PBEsol run on Ir4RuW5 (No. 123) finished: bulk modulus = 358 GPa
PBEsol run on Ti4FeZn (P4/mmm) finished: bulk modulus = 140 GPa
PBEsol run on Pb5CdS6 (P-3m1) finished: bulk modulus = 64 GPa
PBEsol run on AgPdSrAs2 (No. 129) finished: bulk modulus = 87 GPa
PBEsol run on FeBaO6I (No. 149) (remark: not the ground state) finished: bulk modulus = 90 GPa
PBEsol run on In2CdGeN4 (No. 121) finished: bulk modulus = 146 GPa
PET-OMat-S (machine-learned potential) run on AlRuZr4C2 (No. 187) finished: bulk modulus = 135 GPa
HSE06 run on Sc4MoAl3 (I4/mmm) finished: bulk modulus = 93 GPa
r2SCAN run on Fe2SrNAs (No. 63) finished: bulk modulus = 140 GPa
SevenNet-l3i5 (machine-learned potential) run on Ag5Pt3 (No. 65) finished: bulk modulus = 133 GPa
PBEsol run on TaTi2NaO6 (No. 148) finished: bulk modulus = 122 GPa
SevenNet-l3i5 (machine-learned potential) run on Zn4CdMgS2Se4 (No. 1) finished: bulk modulus = 56 GPa
PET-OMat-S (machine-learned potential) run on AlTaTi2C2 (No. 164) finished: bulk modulus = 169 GPa
MACE-MPA-0 (machine-learned potential) run on PtNbGe (No. 11) finished: bulk modulus = 214 GPa
PBEsol run on BaHfAs2 (C2/m) finished: bulk modulus = 70 GPa
PET-OMat-S (machine-learned potential) run on FeGe2 (No. 136) finished: bulk modulus = 119 GPa
PET-OMAD-S (machine-learned potential) run on InAgIrMg (No. 216) finished: bulk modulus = 124 GPa
PBEsol run on Pb5SSe2Te2 (C2/m) (remark: doubtful: it relaxed to a cell whose proportions differ from the given one's by over 8%) finished: bulk modulus = 51 GPa
PBEsol run on In3Pd2Ca3Ge (No. 189) finished: bulk modulus = 62 GPa
HSE06 run on Mg2Ge2PSb2As (C2) finished: bulk modulus = 53 GPa
HSE06 run on PdCs2TeSe (No. 26) finished: bulk modulus = 23 GPa
r2SCAN run on galena (PbS) finished: bulk modulus = 58 GPa [experiment: bulk modulus = 52.9 GPa]
PET-OMAD-S (machine-learned potential) run on Ca2ZnNAs (P4/mmm) finished: bulk modulus = 74 GPa
SevenNet-0 (machine-learned potential) run on CrPt2Ni (P4/mmm) finished: bulk modulus = 197 GPa
MACE-MPA-0 (machine-learned potential) run on GaNi2Ca2C (No. 71) finished: bulk modulus = 62 GPa
SevenNet-0 (machine-learned potential) run on ZnPtSrBa (No. 160) finished: bulk modulus = 17 GPa
PBEsol run on ZnCo3 (No. 123) finished: bulk modulus = 195 GPa
PET-OMat-S (machine-learned potential) run on Al2Ir3Y (No. 191) finished: bulk modulus = 172 GPa
PBEsol run on BiGa2SbO8 (No. 65) finished: bulk modulus = 180 GPa
PBEsol run on CsAlBiH (P3m1) finished: bulk modulus = 24 GPa
PBEsol run on BiAu2Y2 (No. 127) finished: bulk modulus = 87 GPa
rVV10 run on Nb2W2S7Te (P3m1) finished: bulk modulus = 47 GPa